Q: What does harmonic transition-state theory on r²SCAN+rVV10//rev-vdW-DF2 give for AlH(CH3)Cl(ads) → AlHCl(ads) + CH3(ads) on NiAl(100) with Al termination (remark: the same calculation in rev-vdW-DF2 missed its lab check on barriers)?
A: The 200 °C forward rate constant, log10(k/s⁻¹) is 7.3, the 300 °C forward rate constant, log10(k/s⁻¹) is 8.2, the 400 °C forward rate constant, log10(k/s⁻¹) is 8.8, the lg(k_rev/s⁻¹) at 300 °C, site-normalised, unit coverages is 6.1 and the log10 of the reactive sticking probability at 300 °C is 0.0.

Task: estimate the RPBE on r²SCAN geometries result for Ga interstitial migration in V2N (space group P-31m) (remark: not checked against measurements).
Answer: migration barrier within the (001) plane 1.72 eV, barrier to long-range 3D migration 2.62 eV and transition-state solution energy of Ga, highest saddle, vs. elemental bulk Ga 6.65 eV

Task: estimate the CCSD(T)//ωB97X-D3(BJ) result for the ligand redistribution SnHCl(g) + SiH4(g) → SnH2(g) + SiH3Cl(g) (remark: not checked against measurements).
Answer: ΔHr(T = 298 K) 49.5 kJ mol⁻¹

Task: estimate the r2SCAN result for Y on Hf's site next to Y on Zr's site in HfZrO4 (space group Pc) (polar orthorhombic phase, Hf and Zr in alternate (001) planes, charge 0).
Answer: net Bader charge of one oxygen atom located 5.0 Å from the centre of the defect -0.71 e

Task: estimate the r²SCAN+rVV10 result for the ligand transfer F* + Ga(CH3)3 → CH3* + GaF(CH3)2, which hands CH3 to a top Ga atom (originally bonded to 5 F) on GaF3(01-12) at its fivefold site (simulation cell with a 2.01 nm² cross-section parallel to the surface) (remark: this method missed its lab check on barriers; a more strongly bound state lies off this path; no saddle was found).
Answer: overall energy barrier, desorption included (largest energy rise from any state to any later state) 2.30 eV

Task: estimate the PBEsol on HSE06 geometries result for a N-for-O substitution next to a Sb-for-Sn substitution in rutile SnO2 (space group P42/mnm) (+1 charge state, S = 1/2, symmetry close to Cs).
Answer: sum of N atomic spin populations 0.83 electrons, sum of O atomic spin populations 0.19 electrons, sum of Sb atomic spin populations -0.01 electrons and sum of Sn atomic spin populations -0.01 electrons

Q: What does rev-vdW-DF2 give for an ordered monolayer of the sulfonic acid C12H26O3S (R-SO3H → RSO3* + H*, R = dodecyl, H* on a surface anion) on pristine AlN(10-10) (molecular coverage 3.24 nm⁻², 1 per periodic cell) (remark: this kind of calculation missed its lab check)?
A: The monolayer thickness d between the uppermost atoms of the uncoated substrate and of the molecules, neglecting H is 12.2 Å.

Q: What does PBEsol on r²SCAN+rVV10 geometries give for a short-circuited RuO2(100)/Hf0.5Zr0.5O2(001)/RuO2(100) capacitor with a polar Pca2_1 film and O-terminated electrodes (8 cation planes thick, ordered alloy, rutile RuO2 strained to fit the film, abrupt single-domain model, polarization counted from cubic fluorite, with 1/2 O removed for each outermost cation at its top interface, polarized away from the top interface) (remark: not checked against measurements; sensitive to spin)?
A: The out-of-plane internal field E_int in the film (positive if parallel to the polarization) is -2.0 MV/cm.

Task: estimate the r2SCAN result for interstitial Pt in alpha-Ga2O3 (space group R-3c).
Answer: minimum Pt–O interatomic distance in charge state +3 2.03 Å, minimum Pt–O interatomic distance in charge state +2 2.01 Å and minimum Pt–O interatomic distance in charge state 0 1.96 Å

Task: estimate the binary-encounter-Bethe (BEB) theory on Hartree-Fock orbitals with an ωB97M-V threshold result for gaseous CoCl2(tmeda) (name: dichloro(tetramethylethylenediamine)cobalt) (remark: not checked against measurements).
Answer: electron-impact TICS at 10 eV 0.106 Å²

Task: estimate the HSE06 result for Ga on As's site next to Si on As's site in zinc-blende GaAs (space group F-43m) (in its lowest form at each charge).
Answer: lowest principal value of the force dipole tensor at defect charge q = -1, Fermi level at the top of the valence band (positive when it dilates the crystal) -2.9 eV, middle eigenvalue of the elastic dipole tensor, charge state -1, EF at the valence band maximum (positive for lattice expansion) 5.9 eV and highest principal component of the elastic dipole tensor, P_max (charge state -1, Fermi level at the valence band maximum, positive for expansion of the host) 6.4 eV

Task: estimate the LDA result for Pca2₁ Hf0.5Zr0.5O2 with 3.12% Sc on cation sites and 1.56% F on anion sites (fully relaxed Zr16Hf15ScO63F supercell, one special quasi-random structure) (remark: not checked against measurements).
Answer: ε∞ (mean) 5.29